Task: estimate the RPBE//r²SCAN+rVV10 result for the reaction Cu* + Hhfac(g) + PMe3(g) → Cu(hfac)(PMe3)(g) + 0.5 H2(g) at the added Cu atom (originally bonded to 3 Cu) on adatom-bearing Cu(111) (1.37 nm² cell) (remark: not checked against measurements).
Answer: overall reaction energy per removed atom -0.87 eV

Q: What does transition-state theory on optB88-vdW//r²SCAN+rVV10 give for the reaction Hf(MeCp)2Me(OMe) → Hf(MeCp)2(OMe)* + Me* (Hf(MeCp)2Me(OMe) = methoxo(methyl)bis(methylcyclopentadienyl)hafnium) at a full inhibitor layer of butanethiol (bound by BuSH → C4H9S* + ½ H2; 5.7 per nm²), less one molecule per cell, on bare (0001) face of ruthenium (1.57 nm² cell, gas at 10 Pa) (remark: not checked against measurements; a product has no bond to the surface, and might desorb; from a constrained structure, not a true saddle; the product can fall back, so it assumes a further step that takes 1 s; with estimated vibrations)?
A: The log10 of the net rate per site in s⁻¹ at 150 °C, for this reaction in the absence of competing ones is -23.2, the log10 of the net rate per site in s⁻¹ at 250 °C, for this reaction in the absence of competing ones is -19.7 and the log10 of the net rate per site in s⁻¹ at 350 °C, for this reaction in the absence of competing ones is -18.6.

Q: What does RPBE//rev-vdW-DF2 give for Ti(CH3CH(CH3)O)4(NH2) adsorbed on N/Ti-terminated TiN(100) (remark: the same calculation in rev-vdW-DF2 missed its lab check)?
A: The energy of formation from Ti(s), CH4(g), H2O(g), NH3(g) and H2(g) is 6.00 eV.

Task: estimate the transition-state theory on r²SCAN+rVV10 result for the etch step CH2F2(g) → CH2F (on 1 O) + F (on 1 Zr) (CH2F2 breaking its C-F bond) on clean (-111) face of ZrO2 in the monoclinic phase (1.33 nm² cell) (remark: not checked against measurements).
Answer: log10 of the elementary-step rate per free surface site in s⁻¹ from the gas at p = 1 Torr and T = 250 °C -4.5, log10 of the elementary-step rate per free surface site in s⁻¹ from the gas at p = 1 Torr and T = 600 °C -1.9, log10 of the rate constant in s⁻¹ for reaction from the adsorbed state at 25 °C -10.3, log10 of the rate constant in s⁻¹ for reaction from the adsorbed state at 250 °C -0.3 and log10 of the rate constant in s⁻¹ for reaction from the adsorbed state at 600 °C 5.0

Q: What does CCSD(T)//ωB97X-D3(BJ) give for the gas-phase dissociative electron attachment e⁻ + C3H6 → CH3CHCH + H⁻ (parent molecule: propene) (remark: not checked against measurements)?
A: The minimum energy thermochemically required for the reaction at 0 K is 4.01 eV.

Q: What does RPBE on rescaled rev-vdW-DF2 geometries give for one Ge atom filling a single Ir vacancy 0.3 Å beneath the Al/Ir-terminated (110) facet of IrAl (remark: the same calculation in rev-vdW-DF2 missed its lab check on pure metals)?
A: The substitutional formation energy E_form (Ge supplied by solid germanium, Ir removed to solid iridium) is 0.96 eV and the solute segregation energy (zero at the corresponding site 4.4 Å deep, negative where this site is more stable) is -2.27 eV.

Q: What does rev-vdW-DF2 give for the band of the N-H stretch of hydrogen-bonded NH3 bonded to Al (the lower in wavenumber of 2 such; 3 modes per cell) on (0001) surface of AlN with three quarters of the outermost aluminum atoms bonded to NH2 and the remainder to NH3 (1.0 nm² cell) (remark: not checked against measurements; the slab has an unscreened polarization field)?
A: The out-of-plane IR intensity per cell is 1.2 km/mol.

Q: What does r²SCAN ΔSCF on r²SCAN+rVV10 geometries give for an S atom (bonded to 2 Si of the surface) of adsorbed atomic S on Si(100)-(2×1), with one H on each dimer atom (coverage 0.85 per nm²) (remark: not checked against measurements; a bond of the surface opens)?
A: The E_B(S 2p3/2) − E_B(S 2p3/2 of S bonded to 2 H in gas-phase H2S) is -3.64 eV, the S 2p3/2 initial-state shift vs. S bound to 2 H in H2S(g) is -0.21 eV and the final-state effect on the S 2p3/2 core-electron binding energy shift from S bonded to 2 H in gaseous H2S is -3.43 eV.